1. Zr2Si (P-62m): TM N(E) within ~0.4 eV of E_F 0.747 states/eV per atom
2. Hf3Rh4In (R-3m), neutral O interstitial, 32-atom cell: OFR2 N(E) within ~0.4 eV of E_F 0.620 states/eV per atom
3. trigonal UCu₂As₂ (P3̄m1), neutral arsenic-on-copper antisite, supercell of 30 atoms: HSE06 hybrid DFT N(E) within ~0.4 eV of E_F 0.106 states/eV per atom, spin polarization ratio near the Fermi energy 41.84 %, total spin moment per cell 12 μ_B, maximum atom-resolved spin moment 1.916 μ_B
4. tetragonal LuCo₂Ge₂ (I4/mmm): HSEsol N(E) within ~0.4 eV of E_F 0.241 states/eV per atom
5. cubic EuPtSi (P2₁3): DFT (PBEsol) N(E) within ~0.4 eV of E_F 2.628 states/eV per atom, spin polarization ratio near the Fermi energy 90.29 %, maximum atom-resolved spin moment 6.759 μ_B
6. cubic Hf₃Zn₃N (Fd3̄m), hafnium-site tantalum, 1 of 12 replaced: DFT (PBEsol) N(E) within ~0.4 eV of E_F 0.570 states/eV per atom
7. rhombohedral Nb₃CN₂ (R32): rev-vdW-DF2 N(E) within ~0.4 eV of E_F 0.361 states/eV per atom
8. TiMoSi4 (C2/m): DFT (PBEsol) N(E) within ~0.4 eV of E_F 0.487 states/eV per atom
9. D022 TiAl₃ (I4/mmm), aluminum-site molybdenum (site 2 of 2), 1 of 27 replaced: HSEsol N(E) within ~0.4 eV of E_F 0.364 states/eV per atom
10. cubic ScZrGa₄ (F4̄3m): DFT (PBEsol) N(E) within ~0.4 eV of E_F 0.410 states/eV per atom
11. tetragonal CuCr₅Se₈ (I4̄m2), chromium-site cobalt (4-fold site), 1 of 10 replaced: MGGAC N(E) within ~0.4 eV of E_F 0.248 states/eV per atom, spin polarization ratio near the Fermi energy 75.58 %, total spin moment per cell 29.02 μ_B, maximum atom-resolved spin moment 3.512 μ_B
12. TiMoSe2Te2 (P3m1), I substituting for Te (next to 3 Mo), 12.5% I: r2SCAN+rVV10 N(E) within ~0.4 eV of E_F 0.508 states/eV per atom
13. tetragonal HfZr₃In₄N₈ (I4mm): HSE06 hybrid DFT N(E) within ~0.4 eV of E_F 0.140 states/eV per atom
14. rhombohedral Ni₃Au₃Te₈ (R3̄m): HSE06 hybrid DFT N(E) within ~0.4 eV of E_F 0.502 states/eV per atom
15. hexagonal ZrAu₃Al₂ (P6₃/mmc), gold-site platinum (11-fold site), 1 of 18 replaced: r2SCAN-L N(E) within ~0.4 eV of E_F 0.424 states/eV per atom
16. trigonal Mn₆FeCo₃Ge₆ (P312): DFT (PBEsol) N(E) within ~0.4 eV of E_F 0.881 states/eV per atom, spin polarization ratio near the Fermi energy -36.72 %, maximum atom-resolved spin moment 2.827 μ_B, E_mix (ref. Mn₃Fe₂Ge₃ and Mn₃Co₂Ge₃, both P63/mcm) 8.385 meV per atom
17. hexagonal LaNi₂Al₃ (P6/mmm), neutral aluminum-on-nickel antisite, supercell of 54 atoms: OFR2 N(E) within ~0.4 eV of E_F 0.598 states/eV per atom
18. tetragonal Zr₅AlPb₂ (I4/mcm): DFT (PBEsol) N(E) within ~0.4 eV of E_F 0.964 states/eV per atom, polycrystalline shear modulus in the Voigt-Reuss-Hill approximation 55.89 GPa, VRH-averaged elastic modulus E 143.5 GPa, elastic stiffness c11 203.1 GPa, elastic stiffness c12 86.89 GPa, elastic stiffness c13 62.64 GPa
19. Ti2TaPt3 (Imma), Nb substituting for Ti (next to 8 Pt, 2 Ta and 2 Ti), 1 in 12: HISS N(E) within ~0.4 eV of E_F 0.518 states/eV per atom
20. orthorhombic TaNbCo₃Cu (Amm2), tantalum-site tungsten, 1 of 6 replaced: HSE06 hybrid DFT (remark: doubtful: the cells may differ in a second way, such as a distortion that only some of them made, so their differences needn't come from the stated change) N(E) within ~0.4 eV of E_F 0.583 states/eV per atom
21. hexagonal Ba₃MnN₃ (P6₃/m), barium-site strontium, 1 of 12 replaced: DFT (PBEsol) N(E) within ~0.4 eV of E_F 0.498 states/eV per atom, spin polarization ratio near the Fermi energy 46.18 %, maximum atom-resolved spin moment 0.758 μ_B
22. Ca2YAu2AgIn3 (Cm), Hf substituting for Ca, 1 in 6: MS-B86bl N(E) within ~0.4 eV of E_F 0.448 states/eV per atom
23. monoclinic Fe₂Co₃PdPt (Cm): DFT (PBEsol) N(E) within ~0.4 eV of E_F 1.091 states/eV per atom, spin polarization ratio near the Fermi energy -49.00 %, polycrystalline shear modulus in the Voigt-Reuss-Hill approximation 84.21 GPa, VRH-averaged elastic modulus E 224.4 GPa, Γ-point frequency of the computational cell's topmost phonon branch 257.5 cm-1, maximum atom-resolved spin moment 2.721 μ_B
24. tetragonal Pt₆PdNi (P4/mmm), neutral platinum vacancy (next to 4 Ni and 8 Pt), supercell of 32 atoms: r2SCAN meta-GGA (remark: doubtful: the cells may be in different spin or electronic states, so their differences needn't come from the stated change) N(E) within ~0.4 eV of E_F 1.122 states/eV per atom, spin polarization ratio near the Fermi energy -21.11 %, total spin moment per cell 9.181 μ_B, maximum atom-resolved spin moment 1.122 μ_B
25. ZrTiTe4 (P2/m), Y substituting for Zr, 1 in 4: DFT-LDA N(E) within ~0.4 eV of E_F 0.406 states/eV per atom
26. omega-Ta (P6/mmm): DFT (PBEsol) N(E) within ~0.4 eV of E_F 1.000 states/eV per atom
27. orthorhombic Ti₆CuAl₅ (Cmmm), neutral titanium-on-aluminum antisite (site 2 of 3), supercell of 36 atoms: DFT-LDA N(E) within ~0.4 eV of E_F 0.990 states/eV per atom
28. tetragonal MgTi₂O₄ (I4₁/amd), magnesium-site iron, 1 of 4 replaced: DFT (PBEsol) N(E) within ~0.4 eV of E_F 0.574 states/eV per atom, spin polarization ratio near the Fermi energy -13.67 %, total spin moment per cell 2.005 μ_B, maximum atom-resolved spin moment 2.897 μ_B
29. tetragonal Ca₂Cu₄ZnSi₃ (P4̄m2), neutral silicon vacancy (4-fold site), supercell of 30 atoms: DFT (PBEsol) N(E) within ~0.4 eV of E_F 0.431 states/eV per atom
30. NbMoCo4 (R-3m), neutral Co-on-Nb antisite, 36-atom cell: r2SCAN meta-GGA N(E) within ~0.4 eV of E_F 1.067 states/eV per atom, spin polarization ratio near the Fermi energy -25.61 %, total spin moment per cell 48 μ_B, maximum atom-resolved spin moment 1.912 μ_B
31. tetragonal Ag₁₂InSn₂ (I4/m): DFT (PBEsol) N(E) within ~0.4 eV of E_F 0.264 states/eV per atom, E_mix (ref. Ag₄In and Ag₄Sn, both I4/m) -2.181 meV per atom
32. Ca2RhPt3 (R-3m), Ir substituting for Pt, 1 in 12: r2SCAN meta-GGA N(E) within ~0.4 eV of E_F 0.446 states/eV per atom